{"compound": "PdNi2CuIn6", "space_group": "Pm, #6", "method": "r2SCAN", "cell volume per atom [Å³/atom]": 18.6}
{"compound": "GeSi10C5", "space_group": "P3m1, #156", "system": "pressure: 12 GPa", "method": "PBEsol", "cell volume per atom [Å³/atom]": 11.7}